DFT results

r2SCAN+rVV10 predicts that Au3 Mg1 Sb4 Sr2 (P-4m2) has an energy of formation of -0.6 eV per atom.
r2SCAN+U predicts that Cr1 F1 H1 O1 (P212121) has a field gradient Vzz (F) of 5.27 ×10²¹ V/m² and a field gradient's asymmetry (F) of 0.43.
r2SCAN predicts that PbUSiO6·H2O (P21/c) has a shear modulus of 34.8 GPa, a Young's modulus of 89.4 GPa, a Poisson ratio of 0.28, a density of 6.47 g/cm³, a hydrostatic bulk modulus of 64.9 GPa and a universal anisotropy index of 0.79. Experiment gives it a density of 6.46 g/cm³ (kasolite).
r2SCAN gives Au1 Hf2 Zn6 (P-3m1) (remark: metallic, and in good metals electrons carry most of the heat) a bulk over shear modulus of 4.04, a longitudinal sound speed of 3.79 km/s, a transverse sound speed of 1.64 km/s, a mean sound speed of 1.85 km/s, a Debye temperature of 218 K and a minimum lattice thermal conductivity of 0.62 W/(m K).